Crystal	Case	Method	Remark	Result
bare ZnS(110) of the F4̄3m zinc-blende polymorph	etch step Br2(g) → Br (on 1 S) + Br (on 2 Zn) (Br2 breaking its Br-Br bond), 1.22 nm^2 surface supercell	rev-vdW-DF2//r2SCAN+rVV10	not checked against measurements	E_ads before reaction (negative = bound) -0.79 eV; ΔE_rxn (separated reactants → product) -0.40 eV
hydroxylated wurtzite ZnO(0001), with 5.6 bridging OH per nm²	reaction O-H* + Ti(OiPr)4 → O-Ti(OiPr)3* + iPrOH (first ligand exchange), 1.08 nm² cell	r2SCAN+rVV10	not checked against measurements; the polar slab has an unscreened field	E_ads before reaction (negative = bound) -2.74 eV; energy change on going from the separated reactants to the separated products -1.78 eV; reaction energy from separated reactants to adsorbed products, before desorption -2.10 eV; desorption energy of the gaseous product 0.32 eV